crystal & space group & functional & plasma energy [eV] & root mean square (RMS) electron velocity on the Fermi surface [×10⁵ m/s] & resistivity–mean free path product (ρλ) [×10⁻¹⁶ Ω m²] & lowest free-carrier plasma energy [eV] & ħω_p (max) [eV] & ρλ along the most favorable axis [×10⁻¹⁶ Ω m²] \\
\hline
Ti$_{2}$TaZn & P4/mmm, no. 123 & DFT (r2SCAN) & 3.05 & 2.96 & 17.4 & 1.61 & 3.55 & 13.1 \\